Simulation summary

Compound, Space group, Method, Result
BaYF6, P-1, r²SCAN, volume per atom 15 A^3/atom
C15 HfZn2, Fd-3m, r²SCAN, d_NN(Zn–Zn) 2.58 Å; shortest Hf–Zn bond length 3.02 Å